First-principles data

RPBE predicts that NH3 adsorbed on the bare (111) facet of Ni (molecular adsorption, coverage 1.20 nm⁻²) has a shortest bond from adsorbate N to surface Ni of 2.07 Å.